Computed values

Crystal	Space group	System	Method	Remark	Result
tetragonal Lu2NiSb2	I-42d, #122	hydrogen interstitial	r2SCAN+rVV10	-	interstitial hydrogen binding energy -0.61 eV; volume occupied by a single inserted H atom 1.9 Å^3; net cell magnetic moment change ΔM for one added H atom 0.00 μB
orthorhombic Cu49Ge6Tc (001)	Pmm2, #25	-	r2SCAN	on the TcCu4Ge2 side of (001), next to Tc	H2O dissociation barrier relative to the adsorbed molecule at the r2SCAN level 0.67 eV; r2SCAN transition-state energy for H2O dissociation -0.11 eV; final-state energy for H2O dissociation onto adjacent sites (r2SCAN) -1.19 eV
LaCrB4	Pbam	(110) surface	r2SCAN	-	electron work function 2.6 eV
orthorhombic GaO4SmSr	Pna21, #33	-	rev-vdW-DF2	4f levels left out	calculated band gap 3.7 eV